Computed values

V2FeNiSn2 (I-42d), Sn_V^{×} defect, cell size N_atoms = 24 | r2SCAN (remark: doubtful) | net spin magnetization integrated over the cell: 0.398 μB | largest atomic spin magnetic moment: 1.668 μB
SrSiO3 (Pm-3m), Au_Si defect, 1 out of 8 | r2SCAN | net spin magnetization integrated over the cell: 1 μB | largest atomic spin magnetic moment: 0.547 μB
AgZn2AlO4 (I-42m), N_O defect, 1 out of 20 | PBEsol | net spin magnetization integrated over the cell: 1 μB | largest atomic spin magnetic moment: 0.278 μB
tetragonal rutile VO2, Lu_V defect, 1 out of 8 | sX-LDA | net spin magnetization integrated over the cell: 6 μB | largest atomic spin magnetic moment: 1.227 μB
ordered Sn0.5Si0.5O2 (Cmmm), vanadium on the Sn site, 1 out of 4 | mBJ | net spin magnetization integrated over the cell: 1 μB | largest atomic spin magnetic moment: 0.908 μB
Ba3MnGe2O8 (P-3m1), V_Ba^{×} defect (23-fold site), cell size N_atoms = 28 | LDA | net spin magnetization integrated over the cell: 8 μB | largest atomic spin magnetic moment: 3.778 μB
ZnSiO3 (R3m), N_O defect (site 1 of 3), doped with 4.76% nitrogen | r2SCAN | net spin magnetization integrated over the cell: 1 μB | largest atomic spin magnetic moment: 0.560 μB
Ca2VMnO7 (Cm), neutral O vacancy (site 5 of 5), 33-atom cell | r2SCAN | net spin magnetization integrated over the cell: 8 μB | largest atomic spin magnetic moment: 2.389 μB
Rb4AuICl2 (P2/m), S_Cl defect (site 2 of 2), 1 out of 8 | r2SCAN | net spin magnetization integrated over the cell: 1 μB | largest atomic spin magnetic moment: 0.876 μB
Li2B4O7 (I41cd), As_O defect (site 3 of 4), 1 out of 28 | PBEsol | net spin magnetization integrated over the cell: 1 μB | largest atomic spin magnetic moment: 0.241 μB
TlMnAlF6 (P312), neutral H interstitial, 27-atom cell | r²SCAN+rVV10 | net spin magnetization integrated over the cell: 14 μB | largest atomic spin magnetic moment: 4.429 μB
D022 NbAl3, Co_Al defect (site 2 of 2), 1 out of 27 | r²SCAN+rVV10 (remark: doubtful) | net spin magnetization integrated over the cell: 2.424 μB
monazite-type LaAsO4 (P21/c), V_As^{×} defect, cell size N_atoms = 24 | PBEsol | net spin magnetization integrated over the cell: 1 μB | largest atomic spin magnetic moment: 0.290 μB
H-type La2Si2O7, V_La^{×} defect (site 2 of 4), cell size N_atoms = 44 | N12 | net spin magnetization integrated over the cell: 3.001 μB | largest atomic spin magnetic moment: 0.509 μB
MgCdZnS3 (Cm), V_Mg^{×} defect, cell size N_atoms = 36 | PBEsol (remark: doubtful: the moment doesn't fit the electron count, so bands are partly filled on this k-mesh) | net spin magnetization integrated over the cell: 1.553 μB | largest atomic spin magnetic moment: 0.219 μB
ordered Cd0.375Hg0.125Zn0.5S (Pm), Au_Zn defect (site 1 of 4), 1 out of 8 | PBEsol (remark: doubtful) | net spin magnetization integrated over the cell: 0.335 μB | largest atomic spin magnetic moment: 0.080 μB